Computed values

At the DFT-LDA level, a sheet of Bi2 Se1 Te2 (two layers, parallel, Te over Bi) (remark: doubtful) shows an IP of 5.76 eV.

At the GGA-PBE level, Ce1 Cu2 La1 Sn2 (P-6m2) (2 + 2 superlattice) (remark: doubtful: it includes the strain energy of another functional's geometry) shows a formation energy from the elements of -0.52 eV atom⁻¹.

At the r²SCAN level, a sheet of TaSTe (remark: doubtful) shows an E_vac − EF of 4.18 eV.

According to r²SCAN, Al2 As2 Ga2 P1 Sb1 (Amm2) (1 + 1 superlattice) has a formation energy from the elements of -0.44 eV atom⁻¹.

According to PET-OMAD-S (machine-learned potential), C2 Nb1 Zr1 (P4/mmm) has an average volume per atom of 11.8 Å3/atom.

According to r2SCAN+rVV10, Ge1 Ni1 Pd1 Si1 (Pm) has an electronic DOS in a window of about ±0.4 eV centered on the Fermi energy of 0.270 states/eV per atom.

At the r²SCAN level, hexagonal LaBr₃ shows a unit-cell parameter a of 8.067 Å, a c lattice constant of 4.508 Å, a density of 4.950 g cm⁻³, a ⟨dNN⟩ of 3.101 Å and an average distance between Br and its 3 nearest neighbours of 3.132 Å. Experiment gives LaBr3 (P63/m) a = 7.97, c = 4.51 Å (Y(OH)3 type) and a density of 5.1 g/cm³.

According to MACE-MPA-0 (machine-learned potential), Ni7 Si4 (P-6m2) has a bulk modulus K of 180 GPa.

At the PET-MAD-S 1.6 (machine-learned potential) level, As1 In4 P2 Sb1 (Pmm2) (1 + 1 superlattice) shows an average volume per atom of 28.5 Å3/atom.

At the HSEsol level, Mo1 Se1 Te1 (R3m) shows a computed E_gap of 0.97 eV.

At the PET-OMAD-S (machine-learned potential) level, Zr2PdPtSi4 (Pm) (2 + 2 superlattice) shows an average volume per atom of 15.4 Å3/atom.

According to GGA-PBE, C1 N1 Nb1 Zr1 (R3m) (remark: doubtful: it includes the strain energy of another functional's geometry) has a formation energy from the elements of -1.12 eV atom⁻¹.

According to MACE-MPA-0 (machine-learned potential), As1 Nb1 P1 Ta1 (Pmm2) (1 + 1 superlattice) has a formation energy from the elements of -0.75 eV atom⁻¹.

At the MACE-MPA-0 (machine-learned potential) level, C4 Hf1 Nb2 Ta1 (P-6m2) (1 + 1 superlattice) shows a polycrystalline shear modulus in the Voigt-Reuss-Hill approximation of 80.64 GPa, a modulus of elasticity (Hill average) of 220.6 GPa, a c11 of 393.9 GPa, a c12 of 321.0 GPa, a c13 of 140.5 GPa and a c33 of 514.6 GPa.

According to GGA-PBEsol, AlInB2N4 (P3m1) (1 + 1 superlattice) has an average volume per atom of 9.2 Å3/atom.

According to EAM (force field), Co2 Fe2 Ni2 Pd1 Pt1 (Pmmm) (1 + 1 superlattice) has a bulk modulus K of 167 GPa.